Relaxed structures from a DFT study of interstitial H near the interface of Al2O3 on cation-terminated In0.5Ga0.5As(001)

They can include metastable forms and reference structures, such as a clean host or a free molecule. Learned potentials proposed many of the starting structures, and made any amorphous part.

A periodic cell (Al58As48Ga28H3In28O98, charge +1), relaxed in r2SCAN:
263
Lattice="11.849 0 0 0 11.7451 0 0.4268 0.5867 31.418" pbc="T T T"
In 0.574 0.107 0.148
Ga 9.067 3.139 0.062
O 7.962 10.58 0.145
Ga 2.663 3.422 0.26
In 11.489 6.548 0.259
In 6.226 11.746 0.598
Ga 3 9.15 0.855
Ga 9.043 9.266 0.886
As 4.432 4.806 1.499
As 10.26 4.698 1.647
As 7.7 1.83 1.68
As 1.758 1.725 1.843
As 1.604 7.46 1.804
As 7.57 7.494 1.772
As 10.614 10.785 1.9
As 4.459 10.604 2.068
In 0.069 3.234 3.13
In 5.96 3.303 3.067
Ga 9.087 0.382 3.242
Ga 3.144 6.101 3.204
Ga 8.922 6.075 3.248
In 6.045 8.954 3.349
In 0.152 9.106 3.317
Ga 3.053 0.368 3.422
As 1.729 4.642 4.631
As 7.695 10.555 4.633
As 4.518 1.821 4.718
As 10.361 1.847 4.735
As 7.56 4.637 4.697
As 10.348 7.574 4.666
As 4.37 7.583 4.765
As 1.73 10.556 4.8
In 6.087 0.258 6.139
In 0.138 6.131 6.124
Ga 9.012 9.077 6.134
In 0.084 0.309 6.182
Ga 3.078 3.225 6.161
Ga 8.96 3.235 6.193
In 6.02 6.129 6.195
Ga 3.07 9.092 6.244
As 1.715 1.761 7.63
As 10.364 4.691 7.618
As 1.689 7.605 7.649
As 7.63 7.635 7.616
As 10.348 10.545 7.62
As 4.467 10.569 7.639
As 7.634 1.735 7.652
As 4.419 4.669 7.653
Ga 3.075 0.283 9.089
Ga 8.998 0.259 9.103
In 6.026 3.204 9.114
In 11.945 3.209 9.104
Ga 3.06 6.139 9.098
Ga 9.004 6.164 9.072
In 6.031 9.08 9.117
In 11.927 9.076 9.103
As 7.641 4.703 10.546
As 1.682 10.56 10.538
As 4.425 1.74 10.573
As 10.364 1.719 10.574
As 1.68 4.705 10.562
As 4.437 7.576 10.565
As 10.354 7.589 10.581
As 7.636 10.54 10.574
In 6.066 0.3 12.028
Ga 3.044 3.231 11.991
Ga 9.004 3.231 12
Ga 3.02 9.044 11.957
Ga 8.973 9.041 12.028
In 11.951 0.251 12.069
In 6.061 6.144 12.068
In 11.952 6.142 12.086
As 4.411 10.5 13.349
As 1.669 1.819 13.474
As 7.645 1.815 13.484
As 10.369 4.638 13.541
As 4.425 4.657 13.479
As 1.679 7.651 13.541
As 10.324 10.485 13.493
As 7.661 7.589 13.575
Ga 3.087 12.013 14.727
Ga 9.001 0.292 14.88
Ga 3.064 6.125 14.917
In 5.989 9.131 14.894
In 5.978 3.192 14.995
In 11.941 3.211 15.093
Ga 9.024 6.062 15.051
In 11.812 8.987 15.055
As 1.624 10.693 16.185
As 4.502 1.47 16.314
As 7.473 10.757 16.298
As 4.498 7.559 16.381
As 10.378 1.577 16.487
As 7.654 4.537 16.514
As 1.774 4.715 16.468
As 10.382 7.432 16.672
Ga 2.895 9.048 17.403
Ga 8.759 9.101 17.492
Ga 3.071 2.916 17.593
In 6.422 6.434 17.775
In 0.448 0.475 17.981
Ga 8.889 2.826 17.979
O 1.519 7.998 18.147
In 6.091 0.388 18.247
In 0.485 6.182 18.277
O 7.383 8.15 18.389
O 1.619 2.13 18.554
O 7.862 1.497 18.901
O 4.341 3.324 18.92
H 9.65 3.689 19.023
O 2.8 10.024 19.084
O 8.757 10.145 19.127
O 3.363 5.996 19.494
O 4.351 0.691 19.578
Al 1.351 8.978 19.582
O 0.703 4.625 19.749
O 5.724 10.23 19.669
Al 4.59 4.83 19.767
O 6.081 5.817 19.775
Al 7.22 9.287 19.75
O 11.496 9.323 19.841
O 11.714 11.741 19.929
Al 1.152 2.962 20.034
Al 10.213 10.635 20.103
Al 4.045 10.779 20.125
Al 4.357 2.249 20.526
O 11.81 6.966 20.487
Al 8.068 1.468 20.705
O 11.504 2.487 20.847
O 6.302 2.195 20.884
O 2.287 8.312 20.935
O 2.601 2.931 21.044
Al 3.1 6.793 20.973
O 9.631 0.494 21.078
Al 0.465 5.507 21.241
O 7.208 8.198 21.198
Al 6.217 6.688 21.34
Al 11.024 8.343 21.348
O 4.768 4.007 21.358
O 9.608 9.586 21.447
O 8.589 3.076 21.514
Al 11.493 0.808 21.584
O 3.23 10.613 21.801
Al 6.739 3.67 21.922
O 7.39 11.901 21.852
Al 10.32 3.262 21.957
O 2.139 5.64 21.992
O 4.562 6.879 21.957
O 4.301 1.228 22.129
O 10.968 4.897 22.233
O 1.293 0.922 22.412
Al 6.008 1.106 22.445
Al 3.086 4.044 22.405
O 6.944 5.423 22.364
O 9.896 7.392 22.459
Al 8.499 8.548 22.491
O 0.369 9.033 22.53
Al 2.193 9.235 22.454
Al 9.048 11.435 22.735
Al 2.923 12.096 22.838
O 10.923 11.429 22.992
O 11.01 2.336 23.302
O 6.534 2.623 23.361
Al 10.272 6.019 23.476
O 1.632 3.711 23.594
O 2.933 8.077 23.607
O 4.173 4.682 23.698
O 8.543 9.964 23.668
Al 1.017 2.052 23.787
Al 3.829 6.506 23.76
Al 11.853 10.221 23.813
O 8.866 1.058 23.946
O 7.636 7.686 23.858
Al 7.239 5.988 24.061
O 1.83 10.303 24.065
H 6.322 11.141 24.25
O 6.116 12.094 24.204
O 8.951 5.187 24.271
O 2.897 1.182 24.42
O 11.758 6.363 24.413
Al 7.346 1.639 24.568
O 5.348 6.793 24.616
Al 1.18 5.095 24.679
Al 10.312 1.65 24.925
Al 2.449 8.945 25.067
Al 8.229 8.93 25.095
O 12.112 1.427 25.244
Al 5.062 4.492 25.211
O 6.796 4.726 25.23
O 2.626 5.939 25.194
O 11.036 9.57 25.235
O 6.36 9.587 25.378
O 9.513 7.596 25.574
Al 8.514 4.091 25.71
Al 11.437 7.77 25.685
O 10.222 3.318 25.834
Al 5.449 8.114 25.763
Al 3.793 1.342 25.941
O 7.829 2.429 26.014
O 4.691 2.933 26.028
O 1.282 8.325 26.204
O 3.791 8.708 26.181
O 1.032 4.3 26.271
O 9.758 12.232 26.325
O 8.546 9.712 26.711
Al 10.315 10.513 26.704
Al 6.177 10.748 26.713
O 4.747 11.796 26.744
Al 0.807 1.033 26.836
O 4.539 5.351 26.817
Al 2.616 5.118 26.947
O 11.186 6.549 27.025
Al 9.429 6.613 27.03
O 6.616 7.444 26.986
Al 11.447 3.642 27.098
O 12.138 11.165 27.057
O 2.465 1.445 27.16
O 8.683 5.054 27.229
Al 8.516 1.336 27.442
O 7.048 12.061 27.52
Al 2.641 8.094 27.577
Al 4.84 3.731 27.752
O 11.604 2.043 27.878
O 1.956 6.458 27.944
Al 5.609 6.371 28.058
Al 7.702 8.698 28.06
O 3.074 3.843 28.157
O 10.839 9.472 28.213
O 6.064 9.673 28.189
Al 12.15 6.206 28.431
O 4.201 7.549 28.405
O 8.591 2.73 28.539
O 6.217 4.715 28.502
O 8.952 7.432 28.464
Al 5.447 0.603 28.577
O 4.924 2.256 28.642
Al 0.436 10.376 28.595
Al 7.955 4.301 28.732
O 11.766 4.501 28.68
O 2.055 9.546 28.665
Al 3.061 2.039 28.799
O 9.348 12.143 28.933
Al 10.791 1.31 29.309
O 3.732 12.021 29.255
Al 5.222 8.613 29.354
Al 10.039 8.48 29.472
O 8.422 9.519 29.48
O 6.345 7.275 29.626
O 11.513 7.222 29.654
O 11.928 11.709 29.746
Al 3.065 10.539 29.776
Al 8.141 11.203 29.807
O 1.7 2.192 29.945
O 6.51 11.953 29.976
Al 0.624 3.591 30.064
O 8.322 4.826 30.432
O 4.285 9.463 30.524
O 10.908 2.681 30.558
H 4.067 3.399 30.637
O 1.465 4.744 31.082
O 10.472 8.784 31.185
O 2.201 10.752 31.282
In 6.977 6.327 31.401

A periodic cell (Al58As48Ga28H3In28O98, charge +1), relaxed in r2SCAN:
263
Lattice="11.849 0 0 0 11.7451 0 0.4268 0.5867 31.418" pbc="T T T"
In 6.531 5.652 0.019
In 0.472 0.082 0.082
Ga 9.099 3.127 0.121
O 7.928 10.598 0.095
Ga 2.69 3.31 0.261
In 11.415 6.633 0.31
In 6.17 0.045 0.454
Ga 2.944 9.161 0.858
Ga 8.991 9.284 0.876
As 4.403 4.749 1.514
As 7.663 1.803 1.668
As 10.269 4.709 1.669
As 1.697 1.662 1.829
As 1.57 7.47 1.83
As 7.547 7.477 1.755
As 10.571 10.774 1.906
As 4.45 10.631 2.002
In 0.073 3.219 3.132
In 5.941 3.273 3.084
Ga 9.042 0.37 3.243
Ga 3.122 6.084 3.199
Ga 8.899 6.077 3.255
In 6.017 8.97 3.303
In 0.115 9.112 3.338
Ga 3.03 0.351 3.399
As 1.711 4.639 4.639
As 7.659 10.545 4.634
As 4.483 1.803 4.72
As 10.331 1.846 4.722
As 7.538 4.633 4.698
As 4.352 7.594 4.738
As 10.318 7.573 4.68
As 1.714 10.555 4.802
In 6.058 0.253 6.142
In 0.117 6.129 6.128
Ga 8.982 9.078 6.14
In 11.912 0.316 6.173
Ga 3.061 3.222 6.165
Ga 8.942 3.234 6.192
In 5.996 6.141 6.18
Ga 3.05 9.086 6.239
As 7.612 1.736 7.65
As 1.691 1.764 7.634
As 4.402 4.678 7.648
As 10.343 4.691 7.622
As 1.671 7.605 7.65
As 7.603 7.635 7.621
As 4.442 10.564 7.644
As 10.327 10.552 7.616
Ga 3.055 0.286 9.089
Ga 8.98 0.266 9.102
In 6.01 3.214 9.11
In 11.928 3.216 9.11
Ga 3.045 6.144 9.1
Ga 8.985 6.169 9.074
In 6.012 9.086 9.123
In 11.91 9.085 9.098
As 7.624 4.71 10.55
As 1.663 10.568 10.543
As 10.345 1.728 10.579
As 4.407 1.751 10.571
As 1.663 4.715 10.567
As 4.419 7.584 10.572
As 10.338 7.6 10.58
As 7.619 10.55 10.578
In 6.05 0.317 12.028
Ga 3.03 3.243 11.994
Ga 8.99 3.244 12.006
Ga 3.005 9.057 11.963
Ga 8.962 9.055 12.029
In 11.938 0.265 12.073
In 6.048 6.156 12.072
In 11.94 6.159 12.088
As 4.393 10.52 13.353
As 1.656 1.835 13.482
As 7.63 1.829 13.49
As 4.412 4.671 13.485
As 10.357 4.657 13.545
As 1.668 7.667 13.55
As 10.313 10.499 13.499
As 7.651 7.604 13.577
Ga 3.073 0.287 14.739
Ga 8.989 0.309 14.883
Ga 3.055 6.142 14.925
In 5.979 9.151 14.889
In 5.968 3.212 15.001
In 11.931 3.235 15.099
Ga 9.018 6.084 15.057
In 11.808 9.012 15.064
As 1.613 10.719 16.206
As 4.494 1.49 16.326
As 7.458 10.775 16.301
As 4.496 7.582 16.385
As 10.362 1.604 16.489
As 7.644 4.562 16.52
As 1.767 4.737 16.48
As 10.377 7.458 16.681
Ga 2.903 9.078 17.413
Ga 8.755 9.13 17.498
Ga 3.07 2.939 17.607
In 6.427 6.468 17.779
In 0.424 0.513 17.994
Ga 8.877 2.854 17.987
O 1.529 8.033 18.166
In 6.09 0.416 18.253
In 0.487 6.219 18.288
O 7.396 8.171 18.42
O 1.626 2.147 18.571
O 7.844 1.535 18.919
O 4.343 3.367 18.929
H 9.647 3.723 19.019
O 2.824 10.056 19.1
O 8.747 10.198 19.121
O 3.373 6.066 19.502
O 4.367 0.729 19.613
Al 1.366 9.028 19.591
O 5.734 10.261 19.691
O 0.738 4.657 19.756
Al 4.582 4.881 19.763
O 6.084 5.857 19.787
Al 7.229 9.325 19.764
O 11.514 9.364 19.848
O 11.666 11.787 19.934
Al 1.17 2.988 20.049
Al 10.201 10.661 20.111
Al 4.061 10.813 20.148
Al 4.397 2.297 20.545
O 11.787 6.982 20.485
Al 8.031 1.532 20.727
O 11.493 2.527 20.817
O 6.3 2.277 20.909
Al 3.096 6.848 20.989
O 2.267 8.359 20.965
O 9.593 0.529 21.105
O 2.623 2.96 21.063
Al 0.478 5.537 21.244
O 7.187 8.248 21.236
Al 6.193 6.74 21.342
Al 11.026 8.364 21.341
O 4.768 4.087 21.363
O 9.598 9.55 21.398
O 8.593 3.148 21.501
Al 11.457 0.859 21.595
O 3.22 10.654 21.829
Al 10.326 3.31 21.937
Al 6.752 3.774 21.91
O 7.362 11.993 21.919
O 2.144 5.682 21.993
O 4.553 6.961 21.976
O 4.328 1.282 22.166
O 10.977 4.935 22.229
O 1.271 0.938 22.369
Al 3.112 4.103 22.409
O 6.951 5.532 22.395
O 9.931 7.445 22.542
Al 8.499 8.589 22.477
O 0.344 9.073 22.535
Al 2.165 9.28 22.49
Al 6.011 1.187 22.579
Al 2.912 0.427 22.78
Al 9 11.569 22.783
O 10.877 11.469 23.019
O 11.049 2.362 23.258
O 6.54 2.785 23.364
Al 10.311 6.027 23.505
O 1.67 3.731 23.59
O 2.914 8.127 23.644
O 8.538 10.035 23.649
O 4.199 4.77 23.7
Al 1.054 2.062 23.779
Al 3.855 6.583 23.787
Al 11.79 10.235 23.823
O 8.867 1.235 23.929
O 7.775 7.796 23.986
Al 7.255 6.099 24.106
O 1.744 10.314 24.131
O 8.953 5.211 24.251
O 6.198 0.538 24.357
O 2.808 1.275 24.354
O 11.827 6.305 24.435
H 6.601 9.583 24.409
Al 7.368 1.845 24.578
O 5.379 6.903 24.635
Al 1.265 5.071 24.713
Al 10.342 1.719 24.893
Al 8.924 8.902 25.025
Al 2.41 8.975 25.112
O 12.111 1.446 25.228
Al 5.079 4.562 25.224
O 2.672 5.967 25.247
O 10.832 9.528 25.179
O 6.038 9.687 25.198
O 6.817 4.825 25.271
O 9.7 7.396 25.602
Al 8.559 4.169 25.71
O 10.273 3.387 25.792
Al 11.532 7.598 25.754
Al 6.05 11.362 25.841
Al 3.666 1.464 25.888
Al 5.389 8.149 25.888
O 4.651 2.988 25.969
O 7.851 2.548 26.067
O 9.745 0.515 26.243
O 1.236 8.327 26.23
O 3.724 8.717 26.242
O 1.112 4.27 26.299
O 8.594 9.655 26.608
O 4.553 11.828 26.555
Al 0.74 1.037 26.84
Al 10.271 10.572 26.779
O 4.577 5.348 26.862
Al 2.67 5.1 27.014
O 6.579 7.484 27.035
O 12.083 11.152 27.041
O 2.388 1.487 27.14
Al 11.48 3.672 27.095
O 11.255 6.422 27.116
Al 9.5 6.548 27.134
O 6.959 12.067 27.191
O 8.746 4.999 27.294
Al 8.472 1.292 27.353
Al 2.64 8.08 27.633
Al 4.889 3.652 27.746
O 11.541 2.053 27.854
O 1.973 6.439 27.997
Al 7.64 8.801 27.967
Al 5.635 6.327 28.113
O 3.147 3.809 28.208
O 10.821 9.446 28.21
O 6.046 9.701 28.324
O 4.204 7.534 28.421
O 8.902 7.453 28.435
Al 5.427 12.096 28.373
O 4.943 2.084 28.484
O 6.283 4.611 28.481
O 8.781 2.616 28.578
Al 12.199 6.149 28.552
Al 12.23 10.395 28.616
O 11.817 4.443 28.719
O 1.981 9.515 28.682
O 9.283 11.991 28.748
Al 3.102 1.951 28.773
Al 8.017 4.184 28.755
O 3.728 11.895 29.147
Al 10.574 1.392 29.229
Al 5.237 8.577 29.402
Al 9.989 8.47 29.462
O 8.415 9.484 29.457
O 6.262 7.141 29.704
O 11.458 7.181 29.698
O 11.772 11.753 29.707
Al 3.044 10.466 29.767
Al 8.109 11.144 29.765
O 6.545 11.988 29.818
O 1.736 2.102 29.922
Al 0.657 3.496 30.071
O 8.338 4.741 30.446
O 10.897 2.646 30.579
O 4.223 9.386 30.564
H 4.134 3.239 30.69
O 1.514 4.64 31.074
O 10.442 8.82 31.17
O 2.151 10.753 31.246

A periodic cell (Al58As48Ga28H3In28O98, charge -1), relaxed in r2SCAN:
263
Lattice="11.849 0 0 0 11.7451 0 0.4268 0.5867 31.418" pbc="T T T"
In 0.417 0.084 0.052
In 6.503 5.518 0.059
O 7.611 10.393 0.057
Ga 9.121 3.092 0.169
Ga 2.623 3.23 0.27
In 11.549 6.485 0.345
In 6.115 0.087 0.399
Ga 8.896 9.193 0.649
Ga 2.933 9.177 0.814
As 4.356 4.669 1.542
As 7.639 1.773 1.679
As 10.277 4.665 1.716
As 7.531 7.399 1.709
As 1.61 7.476 1.848
As 10.439 10.724 1.788
As 1.642 1.605 1.854
As 4.433 10.635 1.984
In 5.914 3.221 3.101
Ga 9.015 0.319 3.215
In 0.054 3.172 3.166
Ga 8.88 6.047 3.241
Ga 3.134 6.073 3.205
In 6.013 8.94 3.221
In 11.879 9.116 3.239
Ga 2.996 0.3 3.397
As 1.702 4.62 4.639
As 7.628 10.503 4.615
As 4.446 1.756 4.73
As 10.297 1.79 4.724
As 7.519 4.601 4.695
As 4.367 7.587 4.726
As 10.297 7.556 4.655
As 1.649 10.505 4.769
In 6.035 0.209 6.129
In 0.093 6.111 6.104
Ga 8.96 9.051 6.121
In 11.89 0.279 6.169
Ga 3.041 3.199 6.163
Ga 8.917 3.197 6.183
In 5.986 6.12 6.171
Ga 3.015 9.055 6.203
As 1.668 1.738 7.628
As 7.584 1.702 7.642
As 4.387 4.66 7.642
As 10.322 4.668 7.605
As 1.649 7.58 7.635
As 7.589 7.612 7.617
As 4.404 10.533 7.626
As 10.301 10.522 7.614
Ga 8.957 0.242 9.097
Ga 3.035 0.263 9.082
In 5.993 3.193 9.103
In 11.906 3.197 9.098
Ga 3.024 6.124 9.089
Ga 8.97 6.145 9.067
In 5.984 9.064 9.107
In 11.894 9.061 9.091
As 7.607 4.69 10.544
As 1.644 10.546 10.537
As 4.39 1.73 10.562
As 10.324 1.709 10.569
As 1.642 4.697 10.556
As 4.396 7.564 10.565
As 10.322 7.577 10.574
As 7.591 10.529 10.568
In 6.034 0.302 12.031
Ga 3.014 3.228 11.984
Ga 8.975 3.226 12.006
Ga 2.989 9.04 11.966
Ga 8.941 9.037 12.02
In 11.919 0.25 12.068
In 6.028 6.139 12.067
In 11.922 6.14 12.091
As 4.377 10.508 13.353
As 1.636 1.825 13.467
As 7.617 1.815 13.489
As 10.341 4.637 13.545
As 4.395 4.651 13.474
As 1.648 7.651 13.548
As 10.29 10.486 13.486
As 7.63 7.592 13.563
Ga 3.057 0.287 14.735
Ga 8.979 0.295 14.894
Ga 3.038 6.12 14.925
In 5.983 9.157 14.896
In 5.951 3.199 15.009
In 11.93 3.227 15.108
Ga 8.989 6.069 15.053
In 11.782 9.001 15.063
As 1.576 10.729 16.183
As 4.483 1.472 16.323
As 7.449 10.784 16.316
As 4.492 7.569 16.355
As 10.363 1.591 16.494
As 7.623 4.557 16.517
As 1.762 4.721 16.485
As 10.34 7.452 16.663
Ga 2.888 9.07 17.351
Ga 8.74 9.137 17.525
Ga 3.081 2.925 17.638
In 6.406 6.468 17.795
In 0.42 0.509 18.038
Ga 8.869 2.832 17.999
O 1.483 8.045 18.083
In 6.072 0.423 18.301
In 0.445 6.214 18.272
O 7.358 8.192 18.401
O 1.638 2.13 18.588
O 7.871 1.482 18.909
O 4.373 3.32 18.928
H 9.633 3.732 19
O 2.814 10.062 19.017
O 8.75 10.175 19.153
O 3.32 5.931 19.322
Al 1.314 9.079 19.489
O 4.319 0.727 19.581
O 0.638 4.605 19.683
O 6.088 5.83 19.747
O 5.739 10.281 19.669
Al 4.598 4.848 19.754
Al 7.227 9.309 19.799
O 11.463 9.333 19.793
O 11.715 11.742 19.975
Al 1.174 2.981 20.068
Al 4.041 10.808 20.105
Al 10.204 10.646 20.156
O 11.69 6.933 20.388
Al 4.37 2.265 20.596
Al 8.053 1.431 20.734
O 11.492 2.495 20.808
Al 2.978 6.802 20.752
O 2.176 8.331 20.822
O 6.293 2.162 20.874
O 9.617 0.472 21.112
O 2.623 3.005 21.086
Al 0.391 5.5 21.174
O 7.28 8.225 21.223
Al 11.024 8.325 21.325
O 4.798 4.039 21.354
Al 6.251 6.716 21.369
O 8.614 3.032 21.457
O 4.495 7.079 21.545
O 9.639 9.551 21.465
Al 11.47 0.855 21.647
O 3.196 10.625 21.721
Al 6.789 3.655 21.844
O 2.058 5.679 21.802
Al 10.318 3.273 21.934
O 7.385 11.904 21.92
O 4.321 1.169 22.17
O 10.957 4.898 22.225
O 7.156 5.363 22.17
O 1.291 0.954 22.384
Al 3.096 4.259 22.413
Al 2.186 9.244 22.354
O 9.98 7.39 22.527
O 0.379 9.033 22.495
Al 6.013 1.087 22.582
Al 8.562 8.553 22.568
Al 9.01 11.485 22.839
Al 2.884 12.073 22.844
O 10.899 11.448 23.038
H 6.012 7.049 23.08
O 11.056 2.326 23.241
O 6.567 2.697 23.314
Al 4.398 6.968 23.412
O 4.191 5.169 23.535
Al 10.357 6.005 23.542
O 3.059 8.189 23.51
O 1.711 3.789 23.639
O 8.569 9.978 23.743
Al 1.11 2.097 23.79
Al 11.857 10.218 23.782
Al 7.346 5.959 23.891
O 7.765 7.67 23.947
O 8.868 1.186 23.96
O 1.846 10.385 23.954
O 8.979 5.136 24.226
O 6.207 0.465 24.348
O 2.823 1.321 24.361
O 11.872 6.29 24.474
Al 7.349 1.805 24.583
Al 10.35 1.705 24.9
Al 1.309 5.045 24.875
Al 2.506 9.047 24.973
O 4.961 7.039 25.113
O 12.131 1.507 25.241
O 6.68 4.974 25.2
Al 8.178 8.925 25.185
O 11.138 9.55 25.233
Al 4.719 5.136 25.313
O 2.824 5.577 25.547
O 9.622 7.53 25.596
O 6.371 9.572 25.595
Al 8.451 4.184 25.7
Al 11.508 7.74 25.694
O 10.188 3.334 25.798
Al 6.053 11.285 25.838
Al 3.686 1.645 25.879
O 4.511 3.264 25.975
O 7.766 2.549 26.085
O 1.387 8.24 26.069
O 3.684 9.205 26.2
Al 5.29 8.309 26.291
O 9.784 12.227 26.27
O 0.961 4.296 26.453
O 4.616 12.011 26.54
Al 10.39 10.487 26.683
O 8.732 9.651 26.758
Al 0.759 1.122 26.861
Al 9.531 6.617 27.085
O 11.293 6.583 27.097
O 12.142 11.228 27.064
O 2.405 1.592 27.151
Al 11.32 3.67 27.155
Al 2.647 5.107 27.237
O 4.619 5.479 27.203
O 6.804 7.527 27.206
O 6.956 12.039 27.208
O 8.829 5.02 27.262
Al 8.486 1.225 27.353
Al 2.641 8.261 27.502
Al 4.918 3.758 27.726
O 11.538 2.072 27.923
Al 5.905 6.28 28.142
O 2.059 6.58 28.095
O 4.427 7.967 28.063
Al 7.933 8.742 28.138
O 10.991 9.375 28.181
Al 5.426 0.555 28.312
O 3.135 3.854 28.373
O 4.933 2.216 28.486
O 8.962 2.621 28.524
O 6.463 4.557 28.468
Al 0.39 6.199 28.492
O 9.076 7.359 28.569
Al 0.412 10.465 28.617
Al 8.168 4.168 28.742
O 2.006 9.6 28.656
Al 3.095 2.027 28.789
O 11.723 4.517 28.769
O 6.524 9.719 28.824
O 9.128 11.985 28.834
O 3.757 11.965 29.124
Al 10.449 1.39 29.223
Al 5.335 8.597 29.445
Al 10.25 8.411 29.516
O 8.788 9.453 29.613
Al 3.082 10.521 29.723
Al 7.863 10.963 29.662
O 11.696 11.764 29.723
O 6.059 7.005 29.809
O 11.634 7.172 29.751
O 6.485 12.154 29.784
O 1.718 2.119 29.956
Al 0.599 3.5 30.051
O 8.382 4.689 30.472
O 4.212 9.38 30.526
O 10.872 2.628 30.617
H 4.128 3.159 30.769
O 1.465 4.614 31.112
O 2.175 10.8 31.207
O 10.613 8.715 31.282
